amorphous HfO2 with 6.7 OH/nm², reaction InCp → In* + C5H5* (InCp = (cyclopentadienyl)indium), in-plane cell area 1.19 nm²
functional: r2SCAN+rVV10
remark: one patch of a glass that a learned potential made
final-state (FS) bond length of the new In–O bond: 2.27 Å
final-state (FS) bond length of the new C–Hf bond: 2.52 Å

bare TiN(100), H2 adsorbed on a full inhibitor layer of N,N-dimethylaniline (bound by PhNMe2 → C8H10N* + ½ H2; 2.2 per nm²), 1.78 nm² cell
functional: transition-state theory on r2SCAN+rVV10
remark: this method missed its lab check on layers' densities and losses
log10(A_des / s⁻¹) for molecular desorption at 250 °C: 12.7
log10(k_des/s⁻¹) for molecular desorption at 150 °C: 12.8
log10(k_des/s⁻¹) for molecular desorption at 250 °C: 12.8
log10(k_des/s⁻¹) for molecular desorption at 350 °C: 12.7
log10(k_des/s⁻¹) for molecular desorption at 450 °C: 12.7

amorphous SiO2 with 4.1 OH/nm², reaction O-H* + Y(MeCp)3 → O-Y(MeCp)2* + MeCpH (Y(MeCp)3 = tris(methylcyclopentadienyl)yttrium), 1.45 nm² supercell, gas pressure 10 Pa
functional: transition-state theory on ωB97M-V//r2SCAN+rVV10
remark: r2SCAN+rVV10 missed its lab check on sticking probabilities; one patch of a glass that a learned potential made; the slab has a lower form
activation energy of the reaction from the adsorbed state, from the local Arrhenius slope at 250 °C: 0.68 eV
decadic logarithm of the rate coefficient in s⁻¹ for reaction out of the adsorbed state at 250 °C: 6.3
log10 kr (reverse reaction, kr in s⁻¹) at 250 °C: 3.5
log10 of the fraction of impinging molecules that react at 250 °C: -0.1